Calculated properties

At the DFT (PBEsol) level, CaSnCl6 (P312) shows a VRH shear modulus G of 11.61 GPa, a Hill Young's modulus E_H of 30.10 GPa, a C11 of 36.94 GPa, a C12 of 15.31 GPa and a C13 of 18.38 GPa.
According to r2SCAN meta-GGA, Pb3Si3N8 (P-6) has a VRH shear modulus G of 55.05 GPa, a Hill Young's modulus E_H of 140.7 GPa, a C11 of 173.7 GPa, a C12 of 82.21 GPa and a C13 of 35.42 GPa.
According to SevenNet-l3i5 (machine-learned potential), RbK2Yb3S6 (C2/m) has a VRH shear modulus G of 10.79 GPa, a Hill Young's modulus E_H of 29.09 GPa, a ν (Hill average) of 0.348, a polycrystalline longitudinal sound velocity of 3.268 km s⁻¹, a speed of sound (shear waves, polycrystal) of 1.576 km s⁻¹ and a θ_D from elastic constants of 173.9 K.
At the PET-OMat-S (machine-learned potential) level, Ag4InSn2Sb (Pmm2) (remark: doubtful: it relaxed to a cell whose proportions differ from the given one's by over 8%) shows a VRH shear modulus G of 12.52 GPa, a Hill Young's modulus E_H of 35.07 GPa, a ν (Hill average) of 0.400, a polycrystalline longitudinal sound velocity of 3.007 km s⁻¹, a speed of sound (shear waves, polycrystal) of 1.226 km s⁻¹ and a θ_D from elastic constants of 146.3 K.
At the SevenNet-l3i5 (machine-learned potential) level, MnNi6 (C2/m) shows a VRH shear modulus G of 83.22 GPa, a Hill Young's modulus E_H of 217.4 GPa, a ν (Hill average) of 0.306, a polycrystalline longitudinal sound velocity of 5.778 km s⁻¹, a speed of sound (shear waves, polycrystal) of 3.055 km s⁻¹ and a θ_D from elastic constants of 459.5 K.
According to PET-OMAD-S (machine-learned potential), Ga5PAs3Sb (Imm2) has a VRH shear modulus G of 35.89 GPa, a Hill Young's modulus E_H of 90.49 GPa, a ν (Hill average) of 0.261, a H_V (empirical estimate) of 5.420 GPa, a polycrystalline longitudinal sound velocity of 4.621 km s⁻¹ and a speed of sound (shear waves, polycrystal) of 2.630 km s⁻¹.
At the PET-OMat-S (machine-learned potential) level, PtAl4Ga (P4/mmm) shows a VRH shear modulus G of 43.26 GPa, a Hill Young's modulus E_H of 111.5 GPa, a C11 of 146.7 GPa, a C12 of 53.20 GPa, a C13 of 65.26 GPa and a C33 of 129.7 GPa.
According to DFT (PBEsol), BeHgPbSe4 (I-4) has a VRH shear modulus G of 15.41 GPa, a Hill Young's modulus E_H of 40.25 GPa, a C11 of 45.93 GPa, a C12 of 23.95 GPa, a C13 of 31.04 GPa and a C33 of 50.10 GPa.